Relaxed structures from a DFT study of Mo on Si's site at the Si core of the basal 30° Shockley partial in SiC (P63mc)

They can include metastable forms and reference structures, such as a clean host or a free molecule. Learned potentials proposed many of the starting structures, and made any amorphous part.

The defect in the dipole's cell (C448MoSi447, charge +1, net moment 1 μB), relaxed in r2SCAN:
896
Lattice="19.1785 -20.1684 -0.681 18.2296 20.1684 0.7312 0 0 12.3107" pbc="T T T"
Si 11.869 0.265 0.046
Si 20.808 -2.199 0.127
C 15.394 -0.329 0.086
C 17.272 -17.956 0.194
Si 20.837 -17.332 0.197
C 20.887 -15.442 0.25
C 20.892 -5.354 0.237
Si 19.099 -4.729 0.226
C 19.047 -2.834 0.156
C 24.398 -2.805 0.162
Si 15.489 -2.218 0.192
Si 26.152 -2.138 0.152
C 15.553 -15.434 0.288
Si 19.115 -14.808 0.261
C 19.14 -12.913 0.291
C 24.501 -12.927 0.313
Si 15.585 -12.287 0.326
Si 20.925 -12.29 0.291
C 15.592 -10.403 0.325
C 20.93 -10.399 0.301
Si 17.368 -9.772 0.302
Si 22.711 -9.765 0.321
C 17.36 -7.879 0.283
C 22.703 -7.863 0.313
Si 15.581 -7.26 0.298
Si 20.914 -7.246 0.28
C 15.561 -5.375 0.27
C 26.265 -5.314 0.339
Si 13.78 -4.755 0.311
Si 24.455 -4.702 0.265
C 13.741 -2.862 0.275
Si 10.25 -2.317 0.337
C 13.805 -12.903 0.366
C 10.257 -10.39 0.428
C 26.287 -10.403 0.381
Si 12.036 -9.773 0.377
Si 28.07 -9.773 0.449
C 12.033 -7.892 0.356
Si 10.253 -7.284 0.418
Si 26.275 -7.226 0.382
C 10.249 -5.413 0.421
C 28.064 -7.853 0.475
Si 8.48 -4.784 0.496
Si 29.909 -4.745 0.51
C 8.487 -2.906 0.536
C 29.976 -2.856 0.514
C 31.684 -5.363 0.596
Si 8.668 0.248 0.591
C 3.222 -2.845 0.667
Si 5.001 -2.221 0.651
Si 31.79 -2.184 0.689
C 5.075 -0.327 0.749
C 31.887 -0.299 0.84
Si 3.328 0.313 0.778
Si 35.428 0.324 0.84
Si 30.156 0.341 0.908
C 3.426 2.203 0.874
Si 7.051 2.787 0.938
C 8.848 2.115 0.989
C 30.202 2.237 1.034
Si 33.744 2.849 0.964
C 7.09 4.685 0.996
Si 5.304 5.337 0.964
Si 7.111 7.858 1.039
Si 28.481 2.974 1.148
Si 10.698 5.296 1.121
Si 32.019 5.377 1.073
C 10.69 7.212 1.123
C 28.491 4.826 1.168
Si 26.709 5.423 1.243
C 26.709 7.298 1.233
Si 12.473 7.851 1.205
Si 28.488 7.907 1.174
C 12.465 9.754 1.215
Si 24.927 10.4 1.228
C 24.929 12.281 1.224
Si 12.479 12.91 1.246
C 24.998 2.254 1.318
C 12.498 4.684 1.258
C 23.182 4.753 1.323
Si 16.077 5.349 1.327
Si 21.403 5.374 1.343
C 16.053 7.246 1.283
C 21.384 7.265 1.31
Si 17.829 7.875 1.304
Si 23.154 7.898 1.285
C 17.819 9.765 1.292
C 23.15 9.776 1.266
Si 14.252 10.385 1.261
Si 19.598 10.398 1.293
C 14.257 12.286 1.282
C 19.605 12.292 1.3
Si 17.831 12.913 1.308
Si 23.16 12.909 1.27
C 17.856 14.804 1.34
C 23.176 14.792 1.301
Si 16.088 15.436 1.339
Si 21.413 15.431 1.338
Si 25.059 0.358 1.435
C 14.341 2.19 1.422
C 19.706 2.216 1.427
Si 12.524 2.786 1.353
Si 17.916 2.837 1.426
Si 23.219 2.867 1.372
C 17.866 4.726 1.358
C 16.139 17.333 1.402
Si 17.931 17.964 1.418
C 23.336 -0.298 1.524
Si 19.803 0.321 1.533
C 18.006 19.859 1.497
C 18.057 -0.321 1.573
Si 14.451 0.299 1.6
C 19.932 -17.959 1.722
Si 18.17 -17.327 1.741
C 16.391 -2.846 1.731
C 21.72 -2.824 1.69
Si 18.145 -2.21 1.684
Si 23.484 -2.182 1.678
C 12.662 -0.351 1.694
C 18.216 -15.439 1.795
Si 16.448 -14.803 1.826
Si 21.793 -14.815 1.798
C 21.818 -12.916 1.828
Si 18.252 -12.289 1.835
Si 23.605 -12.296 1.849
C 18.259 -10.402 1.839
Si 20.037 -9.768 1.837
C 14.694 -7.88 1.846
C 20.028 -7.872 1.822
Si 18.245 -7.253 1.814
C 18.223 -5.365 1.778
C 23.575 -5.336 1.813
Si 16.438 -4.739 1.791
Si 21.773 -4.72 1.771
C 27.071 -2.769 1.755
Si 12.827 -2.233 1.807
C 16.471 -12.912 1.856
Si 12.924 -12.273 1.916
C 12.927 -10.397 1.907
C 23.608 -10.397 1.866
Si 14.702 -9.77 1.867
Si 25.39 -9.765 1.911
C 25.384 -7.851 1.915
Si 12.912 -7.265 1.883
Si 23.591 -7.234 1.856
C 12.893 -5.379 1.867
Si 11.113 -4.757 1.944
Si 27.144 -4.688 1.89
Si 9.364 -9.773 1.976
C 9.362 -7.898 1.962
Si 7.59 -7.275 2.022
Si 28.962 -7.227 2.032
C 7.598 -5.4 2.045
C 28.969 -5.284 2.045
C 11.067 -2.831 1.951
Si 5.84 -4.75 2.106
Si 7.666 -2.259 2.117
Si 32.591 -4.727 2.16
C 5.877 -2.856 2.164
C 32.643 -2.825 2.233
Si 2.353 -2.208 2.217
Mo 29.021 -2.23 2.161
C 7.827 -0.366 2.195
Si 34.449 -2.2 2.268
C 2.422 -0.313 2.294
Si 0.671 0.32 2.318
Si 6.027 0.287 2.277
C 34.525 -0.305 2.369
Si 32.774 0.338 2.406
Si 27.619 0.564 2.375
C 6.126 2.175 2.445
Si 4.345 2.82 2.43
C 29.285 -0.264 2.495
C 32.847 2.222 2.499
C 4.395 4.713 2.487
Si 9.781 2.727 2.619
Si 31.097 2.867 2.572
C 9.791 4.646 2.625
C 31.125 4.751 2.618
Si 8.001 5.308 2.558
C 8.008 7.222 2.583
C 27.619 2.376 2.718
Si 29.371 5.422 2.698
C 29.377 7.297 2.705
Si 9.792 7.847 2.651
C 9.786 9.756 2.678
Si 11.569 10.389 2.745
Si 25.845 2.924 2.83
C 25.827 4.793 2.801
Si 13.395 5.328 2.799
Si 24.052 5.4 2.846
C 13.376 7.231 2.759
C 18.722 7.255 2.85
C 24.043 7.283 2.822
Si 15.155 7.864 2.81
Si 20.494 7.885 2.846
Si 25.817 7.906 2.778
C 15.145 9.758 2.807
C 20.487 9.77 2.83
C 25.816 9.778 2.759
Si 16.928 10.392 2.829
Si 22.263 10.403 2.81
C 11.567 12.305 2.771
C 16.934 12.29 2.843
C 22.269 12.29 2.812
Si 15.157 12.912 2.83
Si 20.498 12.914 2.84
C 11.607 2.136 2.896
C 22.356 2.23 2.93
Si 15.239 2.824 2.949
C 15.191 4.714 2.867
C 20.527 4.736 2.894
Si 18.745 5.361 2.89
C 15.182 14.807 2.863
C 20.519 14.801 2.871
Si 18.754 15.435 2.889
C 18.799 17.33 2.947
C 26.043 -0.248 2.988
Si 22.439 0.337 3.045
C 17.038 2.206 2.975
Si 20.574 2.849 2.952
C 15.403 -0.334 3.13
C 20.696 -0.312 3.091
Si 17.148 0.311 3.087
C 19.046 -2.834 3.237
Si 20.806 -2.199 3.21
C 17.272 -17.955 3.272
Si 20.839 -17.332 3.272
C 20.888 -15.442 3.327
Si 19.115 -14.808 3.338
C 15.561 -5.376 3.345
C 20.892 -5.354 3.318
Si 19.099 -4.729 3.306
C 13.741 -2.866 3.332
C 24.43 -2.791 3.258
Si 15.489 -2.222 3.257
Si 26.202 -2.116 3.274
Si 11.791 0.255 3.295
C 15.553 -15.433 3.365
C 13.806 -12.903 3.444
C 19.14 -12.913 3.369
C 24.499 -12.923 3.39
Si 15.585 -12.286 3.402
Si 20.925 -12.29 3.368
C 15.592 -10.403 3.4
C 20.93 -10.399 3.378
Si 17.368 -9.772 3.378
Si 22.711 -9.766 3.399
C 12.033 -7.892 3.434
C 17.361 -7.879 3.359
C 22.702 -7.864 3.391
Si 15.581 -7.26 3.375
Si 20.914 -7.246 3.359
C 26.272 -5.309 3.432
Si 13.781 -4.757 3.384
Si 24.465 -4.696 3.351
C 10.256 -10.388 3.506
C 26.287 -10.403 3.46
Si 12.036 -9.773 3.453
Si 28.07 -9.771 3.526
Si 10.253 -7.286 3.486
Si 26.277 -7.222 3.467
C 10.248 -5.415 3.492
C 28.065 -7.852 3.551
Si 8.477 -4.79 3.585
Si 29.908 -4.719 3.642
C 8.475 -2.917 3.646
Si 10.229 -2.316 3.597
C 31.68 -5.349 3.676
C 3.223 -2.844 3.738
Si 5.002 -2.221 3.72
C 30.021 -2.811 3.803
Si 31.81 -2.174 3.802
C 5.084 -0.326 3.792
Si 3.332 0.312 3.835
Si 8.594 0.263 3.841
C 31.866 -0.284 3.939
Si 35.43 0.325 3.919
C 3.429 2.202 3.949
Si 30.119 0.388 4.049
Si 7.037 2.803 4.023
Si 33.745 2.85 4.043
Si 5.3 5.342 4.042
C 8.813 2.139 4.085
C 30.209 2.256 4.124
C 7.082 4.696 4.075
Si 7.111 7.858 4.117
C 10.218 -0.506 4.16
Si 28.474 2.941 4.241
C 28.486 4.808 4.25
Si 10.7 5.296 4.196
Si 32.02 5.378 4.151
C 10.691 7.212 4.199
C 12.503 4.689 4.329
Si 26.711 5.42 4.322
C 26.709 7.296 4.311
Si 12.474 7.851 4.282
Si 28.487 7.91 4.253
C 12.465 9.755 4.292
C 23.15 9.777 4.344
Si 14.251 10.387 4.339
Si 24.927 10.401 4.305
C 24.93 12.282 4.3
Si 12.476 12.917 4.327
Si 23.16 12.909 4.346
C 24.997 2.262 4.393
Si 12.537 2.796 4.425
Si 23.22 2.868 4.448
C 17.864 4.725 4.436
C 23.182 4.754 4.4
Si 16.076 5.348 4.405
Si 21.403 5.374 4.42
C 16.053 7.245 4.361
C 21.384 7.265 4.387
Si 17.829 7.875 4.382
Si 23.154 7.898 4.362
C 17.819 9.765 4.37
Si 19.598 10.398 4.371
C 14.255 12.291 4.359
C 19.605 12.292 4.378
Si 17.831 12.913 4.387
C 17.857 14.804 4.418
C 23.176 14.792 4.374
Si 16.089 15.437 4.419
Si 21.413 15.431 4.413
Si 25.103 0.374 4.502
C 14.357 2.192 4.494
C 19.703 2.215 4.506
Si 17.914 2.836 4.505
C 16.14 17.334 4.482
Si 17.932 17.964 4.497
C 23.359 -0.289 4.586
Si 19.793 0.321 4.613
C 18.007 19.859 4.576
C 18.039 -0.32 4.654
Si 14.536 0.298 4.662
C 19.935 -17.96 4.799
Si 18.171 -17.328 4.82
Si 21.776 -4.718 4.848
C 16.38 -2.842 4.81
C 21.727 -2.821 4.767
Si 18.138 -2.209 4.762
Si 23.492 -2.173 4.76
C 12.847 -0.366 4.75
C 18.216 -15.439 4.873
Si 16.448 -14.803 4.905
Si 21.79 -14.811 4.876
C 16.47 -12.911 4.934
C 21.816 -12.914 4.906
Si 18.251 -12.289 4.913
Si 23.605 -12.296 4.928
C 18.258 -10.402 4.917
C 23.608 -10.397 4.945
Si 14.707 -9.776 4.945
Si 20.036 -9.769 4.914
C 14.705 -7.893 4.924
C 20.027 -7.872 4.899
Si 18.243 -7.253 4.892
Si 23.592 -7.234 4.933
C 12.927 -5.418 4.944
C 18.219 -5.364 4.856
C 23.577 -5.337 4.889
Si 16.433 -4.737 4.87
C 27.209 -2.729 4.876
Si 12.873 -2.26 4.881
Si 12.925 -12.271 4.993
C 12.928 -10.395 4.985
Si 25.391 -9.764 4.99
C 9.365 -7.89 5.041
C 25.384 -7.851 4.995
Si 12.929 -7.285 4.961
Si 11.153 -4.837 5.018
Si 27.187 -4.664 4.973
C 11.167 -3.007 5.02
Si 9.366 -9.769 5.054
Si 7.589 -7.277 5.102
Si 28.965 -7.233 5.111
C 7.591 -5.405 5.126
C 28.973 -5.321 5.13
Si 5.83 -4.755 5.184
Si 32.595 -4.724 5.244
C 5.845 -2.869 5.243
Si 7.603 -2.251 5.199
C 32.666 -2.827 5.325
Si 2.36 -2.208 5.295
Si 29.031 -2.136 5.27
C 7.615 -0.357 5.295
Si 34.457 -2.199 5.354
C 2.44 -0.313 5.371
C 34.533 -0.304 5.444
Si 0.68 0.319 5.395
Si 5.93 0.303 5.369
C 29.166 -0.257 5.532
Si 32.784 0.34 5.484
C 6.102 2.189 5.525
Si 4.335 2.832 5.51
C 32.852 2.225 5.58
C 4.388 4.721 5.565
Si 8.003 5.309 5.635
Si 9.8 2.74 5.686
Si 31.104 2.876 5.655
C 9.797 4.653 5.701
C 31.128 4.757 5.698
C 8.008 7.222 5.661
Si 9.793 7.847 5.729
C 27.591 2.376 5.785
Si 29.372 5.427 5.769
C 13.374 7.229 5.838
C 29.377 7.299 5.78
C 9.787 9.756 5.755
C 25.816 9.78 5.837
Si 11.57 10.389 5.822
C 11.57 12.301 5.849
C 10.245 -0.515 5.899
Si 25.835 2.933 5.903
C 15.189 4.713 5.948
C 25.822 4.799 5.88
Si 13.393 5.325 5.88
Si 24.05 5.403 5.924
C 18.722 7.255 5.927
C 24.042 7.285 5.899
Si 15.155 7.864 5.888
Si 20.494 7.885 5.924
Si 25.817 7.907 5.855
C 15.144 9.759 5.884
C 20.487 9.77 5.908
Si 16.928 10.392 5.907
Si 22.264 10.403 5.888
C 16.934 12.29 5.92
C 22.27 12.292 5.889
Si 15.158 12.912 5.909
Si 20.499 12.915 5.917
C 15.185 14.806 5.941
C 20.521 14.802 5.948
C 25.95 -0.285 6.043
C 11.638 2.155 5.955
C 22.359 2.23 6.008
Si 15.235 2.823 6.03
Si 20.576 2.848 6.029
C 20.528 4.736 5.971
Si 18.746 5.361 5.967
Si 18.755 15.436 5.967
C 18.803 17.331 6.026
Si 22.451 0.337 6.113
Si 27.587 0.561 6.147
C 17.035 2.207 6.057
C 15.394 -0.329 6.242
C 20.704 -0.311 6.164
Si 11.868 0.265 6.202
Si 17.143 0.312 6.185
C 19.048 -2.834 6.312
C 24.431 -2.801 6.331
Si 15.488 -2.218 6.347
Si 20.81 -2.199 6.285
Si 26.205 -2.136 6.341
C 17.272 -17.956 6.351
Si 20.837 -17.332 6.352
C 15.553 -15.433 6.445
C 20.887 -15.442 6.405
Si 19.115 -14.808 6.417
C 19.14 -12.913 6.447
Si 20.925 -12.29 6.446
C 17.36 -7.879 6.438
Si 20.914 -7.246 6.436
C 15.56 -5.375 6.426
C 20.892 -5.354 6.394
Si 19.1 -4.729 6.382
Si 24.468 -4.699 6.427
C 13.74 -2.862 6.431
C 13.806 -12.902 6.523
C 24.501 -12.927 6.468
Si 15.585 -12.286 6.482
C 15.592 -10.403 6.481
C 20.93 -10.399 6.456
C 26.287 -10.405 6.537
Si 12.036 -9.773 6.532
Si 17.368 -9.772 6.457
Si 22.711 -9.765 6.476
C 12.033 -7.892 6.512
C 22.703 -7.863 6.469
Si 15.58 -7.26 6.453
Si 26.282 -7.216 6.542
C 26.279 -5.299 6.505
Si 13.78 -4.755 6.466
Si 10.25 -2.317 6.492
C 10.257 -10.39 6.584
Si 28.069 -9.773 6.604
C 28.065 -7.857 6.629
Si 10.253 -7.284 6.573
C 10.249 -5.413 6.577
Si 8.479 -4.784 6.651
Si 29.9 -4.702 6.703
C 8.487 -2.906 6.691
Si 8.668 0.248 6.746
C 31.676 -5.349 6.752
C 3.222 -2.844 6.822
C 29.949 -2.802 6.781
Si 5.001 -2.221 6.806
Si 31.766 -2.188 6.857
C 5.075 -0.327 6.904
Si 3.328 0.313 6.933
C 31.883 -0.294 6.999
Si 35.428 0.324 6.998
C 3.426 2.203 7.029
Si 30.149 0.352 7.083
C 8.848 2.115 7.144
Si 7.051 2.787 7.093
Si 33.745 2.85 7.123
Si 5.303 5.337 7.119
C 30.204 2.246 7.189
C 7.09 4.685 7.151
Si 32.02 5.38 7.231
Si 7.111 7.858 7.194
Si 28.481 2.977 7.305
C 28.491 4.829 7.323
Si 10.698 5.296 7.276
C 10.69 7.212 7.277
Si 28.487 7.908 7.33
C 12.498 4.684 7.413
Si 26.709 5.424 7.398
C 16.053 7.246 7.438
C 26.708 7.299 7.389
Si 12.473 7.851 7.36
Si 23.154 7.898 7.44
C 12.465 9.754 7.37
C 17.819 9.765 7.448
C 23.15 9.777 7.422
Si 14.25 10.388 7.417
Si 19.598 10.398 7.448
Si 24.927 10.4 7.384
C 14.254 12.291 7.437
C 24.93 12.281 7.379
Si 12.475 12.92 7.404
Si 23.16 12.909 7.426
C 24.998 2.252 7.472
Si 12.524 2.786 7.509
Si 23.221 2.867 7.527
C 17.866 4.726 7.513
C 23.182 4.753 7.478
Si 16.077 5.349 7.482
Si 21.403 5.373 7.498
C 21.385 7.265 7.465
Si 17.829 7.875 7.459
C 19.606 12.292 7.455
Si 17.831 12.913 7.464
C 17.857 14.804 7.496
C 23.176 14.792 7.456
Si 16.089 15.437 7.497
Si 21.413 15.431 7.493
Si 25.068 0.354 7.591
C 14.341 2.19 7.577
C 19.706 2.216 7.583
Si 17.916 2.837 7.582
C 16.144 17.333 7.564
Si 17.933 17.964 7.577
C 18.057 -0.321 7.728
C 23.341 -0.298 7.679
Si 19.803 0.322 7.688
C 18.006 19.86 7.653
C 21.726 -2.823 7.844
Si 18.145 -2.21 7.838
Si 23.494 -2.182 7.836
C 12.662 -0.351 7.849
Si 14.451 0.299 7.755
C 19.933 -17.959 7.877
Si 18.171 -17.327 7.897
C 18.222 -5.365 7.933
Si 16.438 -4.739 7.946
Si 21.776 -4.719 7.925
C 16.39 -2.846 7.886
C 18.216 -15.439 7.951
Si 16.449 -14.803 7.982
Si 21.793 -14.815 7.953
C 16.471 -12.912 8.012
C 21.818 -12.916 7.983
Si 18.252 -12.289 7.99
Si 23.605 -12.296 8.005
C 18.258 -10.402 7.994
C 23.608 -10.398 8.021
Si 14.702 -9.77 8.023
Si 20.036 -9.769 7.992
C 14.693 -7.88 8.002
C 20.028 -7.873 7.977
Si 12.912 -7.265 8.039
Si 18.244 -7.253 7.97
Si 23.593 -7.234 8.011
C 12.893 -5.379 8.022
C 23.578 -5.336 7.967
C 27.206 -2.722 7.959
Si 12.827 -2.234 7.962
Si 12.924 -12.273 8.072
C 12.927 -10.397 8.063
Si 9.364 -9.773 8.132
Si 25.391 -9.764 8.066
C 9.362 -7.898 8.118
C 25.385 -7.85 8.069
Si 11.113 -4.757 8.099
Si 27.189 -4.659 8.051
C 11.067 -2.831 8.106
Si 7.59 -7.275 8.178
Si 28.965 -7.23 8.186
C 7.599 -5.4 8.201
C 28.974 -5.322 8.202
Si 5.84 -4.75 8.261
Si 32.588 -4.724 8.317
C 5.877 -2.856 8.319
Si 7.666 -2.259 8.272
Si 29.049 -2.157 8.302
C 32.639 -2.826 8.39
Si 2.354 -2.208 8.373
Si 34.441 -2.2 8.427
C 7.827 -0.367 8.35
C 2.422 -0.313 8.45
Si 6.027 0.287 8.433
C 34.525 -0.305 8.525
Si 0.672 0.32 8.473
Si 27.631 0.552 8.509
C 29.271 -0.293 8.619
Si 32.77 0.332 8.563
C 6.126 2.175 8.6
Si 4.345 2.82 8.585
C 4.394 4.713 8.643
C 32.847 2.22 8.657
Si 31.096 2.865 8.729
Si 8.001 5.308 8.714
C 8.008 7.221 8.738
Si 9.781 2.727 8.774
C 9.791 4.646 8.78
C 31.126 4.751 8.775
Si 9.793 7.846 8.806
C 9.787 9.754 8.832
C 27.619 2.369 8.866
Si 29.371 5.421 8.854
C 13.376 7.231 8.914
C 29.377 7.296 8.861
Si 25.817 7.905 8.934
C 25.816 9.778 8.915
Si 11.57 10.389 8.899
C 11.569 12.3 8.926
Si 25.85 2.921 8.982
C 15.191 4.714 9.022
C 20.527 4.736 9.049
C 25.827 4.792 8.955
Si 13.395 5.328 8.954
Si 18.745 5.361 9.045
Si 24.053 5.399 9.001
C 18.722 7.255 9.005
C 24.043 7.282 8.977
Si 15.155 7.864 8.965
Si 20.494 7.885 9.002
C 15.145 9.759 8.961
C 20.487 9.77 8.985
Si 16.927 10.393 8.984
Si 22.263 10.403 8.965
C 16.934 12.291 8.998
C 22.269 12.29 8.967
Si 15.156 12.913 8.986
Si 20.498 12.914 8.995
C 15.182 14.807 9.019
C 20.52 14.801 9.026
Si 18.755 15.435 9.045
C 26.051 -0.248 9.145
C 11.607 2.136 9.051
C 17.037 2.206 9.13
C 22.356 2.23 9.085
Si 15.239 2.824 9.105
Si 20.575 2.849 9.107
C 18.801 17.329 9.104
C 20.697 -0.312 9.246
Si 17.147 0.311 9.242
Si 22.442 0.337 9.199
C 15.403 -0.334 9.286
C 17.272 -17.956 9.427
Si 20.839 -17.332 9.428
C 19.045 -2.834 9.39
C 24.441 -2.79 9.406
Si 15.489 -2.222 9.412
Si 20.805 -2.199 9.361
Si 26.223 -2.119 9.417
C 15.553 -15.434 9.521
C 20.888 -15.442 9.482
Si 19.115 -14.808 9.494
C 19.14 -12.914 9.524
C 24.499 -12.924 9.546
Si 20.925 -12.291 9.524
C 20.93 -10.399 9.534
Si 17.368 -9.772 9.534
C 17.36 -7.88 9.514
C 22.702 -7.865 9.545
Si 15.581 -7.261 9.531
Si 20.913 -7.246 9.513
C 15.561 -5.376 9.5
C 20.891 -5.355 9.471
Si 13.781 -4.757 9.539
Si 19.099 -4.729 9.46
Si 24.471 -4.694 9.502
C 13.741 -2.866 9.487
Si 11.791 0.255 9.45
C 13.806 -12.904 9.6
Si 15.585 -12.287 9.558
C 15.591 -10.404 9.556
C 26.286 -10.406 9.614
Si 12.036 -9.773 9.608
Si 22.711 -9.766 9.553
C 12.033 -7.892 9.589
Si 10.253 -7.286 9.641
Si 26.281 -7.218 9.617
C 10.248 -5.415 9.647
C 26.278 -5.303 9.58
C 10.256 -10.389 9.662
Si 28.069 -9.775 9.68
C 28.063 -7.861 9.704
Si 8.477 -4.79 9.74
C 31.673 -5.352 9.83
Si 29.895 -4.708 9.773
C 8.475 -2.916 9.802
C 29.936 -2.809 9.838
Si 10.229 -2.316 9.753
C 3.224 -2.844 9.894
Si 5.003 -2.221 9.876
Si 31.753 -2.188 9.932
C 5.084 -0.326 9.948
Si 3.332 0.312 9.99
Si 8.594 0.263 9.996
C 31.862 -0.295 10.093
Si 35.43 0.323 10.073
C 3.429 2.202 10.104
Si 30.107 0.354 10.165
C 8.813 2.139 10.241
Si 7.037 2.802 10.178
Si 33.744 2.849 10.198
C 7.082 4.695 10.23
Si 5.3 5.342 10.198
C 10.218 -0.506 10.315
C 30.205 2.238 10.272
Si 32.02 5.377 10.306
Si 7.11 7.857 10.271
Si 28.475 2.93 10.389
C 28.486 4.802 10.404
Si 10.7 5.296 10.351
C 10.691 7.212 10.354
Si 12.474 7.85 10.437
Si 28.487 7.909 10.408
C 12.465 9.752 10.447
C 24.998 2.263 10.546
C 12.503 4.689 10.484
Si 26.712 5.417 10.476
C 16.052 7.245 10.516
C 21.384 7.265 10.543
C 26.71 7.295 10.466
Si 17.828 7.875 10.537
Si 23.154 7.898 10.518
C 17.819 9.765 10.525
C 23.15 9.777 10.499
Si 14.25 10.387 10.494
Si 19.598 10.398 10.526
Si 24.927 10.401 10.461
C 14.254 12.29 10.515
C 19.605 12.292 10.533
C 24.93 12.282 10.456
Si 12.474 12.918 10.48
Si 17.831 12.913 10.542
Si 23.16 12.909 10.501
C 23.176 14.792 10.529
C 14.357 2.192 10.649
Si 12.537 2.796 10.58
Si 23.221 2.868 10.602
C 17.864 4.725 10.591
C 23.182 4.754 10.555
Si 16.076 5.348 10.56
Si 21.403 5.374 10.575
C 17.856 14.804 10.574
Si 16.088 15.436 10.573
Si 21.414 15.431 10.568
C 16.139 17.332 10.636
C 23.362 -0.289 10.74
Si 25.108 0.376 10.65
C 19.703 2.215 10.661
Si 17.914 2.835 10.66
Si 17.931 17.964 10.652
C 18.007 19.859 10.732
C 18.039 -0.32 10.809
Si 14.536 0.298 10.817
Si 19.793 0.32 10.767
C 21.721 -2.821 10.916
Si 18.138 -2.209 10.917
Si 23.484 -2.175 10.9
C 12.847 -0.366 10.906
C 19.935 -17.96 10.954
Si 18.171 -17.328 10.974
C 18.216 -15.439 11.028
Si 21.79 -14.811 11.031
Si 18.243 -7.253 11.047
C 18.219 -5.364 11.011
C 23.575 -5.339 11.038
Si 16.433 -4.737 11.025
Si 21.775 -4.719 11
C 16.38 -2.842 10.965
C 27.185 -2.735 11.035
Si 12.873 -2.26 11.036
Si 16.448 -14.803 11.06
C 16.47 -12.912 11.089
C 21.816 -12.914 11.061
Si 12.924 -12.272 11.148
Si 18.252 -12.289 11.068
Si 23.605 -12.296 11.083
C 12.928 -10.396 11.14
C 18.258 -10.402 11.072
C 23.608 -10.398 11.1
Si 14.706 -9.776 11.1
Si 20.036 -9.769 11.07
Si 25.39 -9.766 11.142
C 14.704 -7.893 11.079
C 20.027 -7.872 11.054
C 25.383 -7.853 11.145
Si 12.929 -7.285 11.116
Si 23.591 -7.236 11.085
C 12.927 -5.418 11.099
Si 27.18 -4.667 11.125
Si 9.366 -9.769 11.209
C 9.365 -7.89 11.196
Si 11.153 -4.837 11.173
C 11.167 -3.007 11.175
Si 7.589 -7.277 11.257
Si 28.962 -7.24 11.258
C 7.591 -5.405 11.281
C 28.967 -5.335 11.271
Si 5.83 -4.755 11.339
Si 29.004 -2.145 11.337
Si 32.591 -4.731 11.389
C 5.845 -2.869 11.399
Si 7.603 -2.251 11.354
Si 2.36 -2.208 11.45
C 32.647 -2.833 11.458
Si 34.448 -2.2 11.499
C 7.616 -0.357 11.451
C 2.44 -0.313 11.526
Si 5.93 0.303 11.524
C 34.532 -0.306 11.598
Si 0.68 0.319 11.55
Si 32.783 0.334 11.625
C 29.162 -0.272 11.681
C 6.102 2.189 11.68
C 32.85 2.22 11.733
Si 4.335 2.832 11.666
C 4.388 4.721 11.721
Si 9.8 2.74 11.842
Si 31.099 2.865 11.8
Si 8.003 5.309 11.791
C 8.008 7.222 11.816
C 27.592 2.37 11.941
C 9.797 4.653 11.857
C 31.126 4.75 11.852
Si 29.372 5.422 11.922
C 29.377 7.296 11.935
Si 9.793 7.846 11.884
C 9.786 9.755 11.911
C 25.822 4.797 12.035
Si 13.393 5.325 12.035
C 13.374 7.229 11.994
Si 15.155 7.863 12.043
Si 25.818 7.906 12.01
C 15.145 9.757 12.039
C 25.817 9.779 11.992
Si 11.57 10.387 11.976
Si 22.264 10.403 12.043
C 11.569 12.297 12.003
C 22.27 12.292 12.044
C 10.245 -0.515 12.054
C 11.638 2.155 12.11
Si 25.835 2.931 12.057
C 15.19 4.713 12.103
C 20.529 4.736 12.126
Si 18.746 5.361 12.122
Si 24.05 5.402 12.079
C 18.722 7.255 12.083
C 24.043 7.284 12.055
Si 20.494 7.885 12.079
C 20.487 9.77 12.063
Si 16.928 10.392 12.062
C 16.934 12.289 12.075
Si 15.157 12.91 12.063
Si 20.499 12.915 12.072
C 15.184 14.804 12.095
C 20.521 14.802 12.104
Si 18.755 15.436 12.122
C 25.949 -0.28 12.207
C 17.035 2.206 12.212
C 22.36 2.23 12.162
Si 15.235 2.823 12.185
Si 20.576 2.848 12.184
C 18.803 17.331 12.18
C 20.704 -0.312 12.318
Si 17.143 0.312 12.34
Si 22.45 0.337 12.266
Si 27.595 0.557 12.305
